[r2SCAN+rVV10] bare TiN(100), reaction [C2H2N3]* + MoO2Cl2 → Cl* + [C2H2N3]MoO2Cl* at a full inhibitor layer of 1,2,4-triazole (bound by triazole → C2H2N3* + ½ H2; 5.6 per nm²), less one molecule per cell,, 1.78 nm² cell: Bader charge on the reacting Ti atom in the transition state = 1.93 e, Bader charge on the reacting N atom in the transition state = -0.85 e, Bader charge on the reacting Mo atom in the transition state = 2.27 e, Bader charge on the reacting Cl atom in the transition state = -0.63 e